PBEsol on HSE06 geometries gives the mean line of the regular Ga atoms inside the GaAs in a stack of HfO2 on (110) GaAs (remark: one small model of the interface) a std. dev. over atoms of the initial-state Ga 2p BE shift of 0.05 eV.
PBEsol on HSE06 geometries predicts that the mean line of the regular Ga atoms inside the amorphous InGaZnO4 in a stack of amorphous HfO2 film on amorphous InGaZnO4 (remark: one small model of the interface) has a std. dev. over atoms of the initial-state Ga 2p BE shift of 0.21 eV.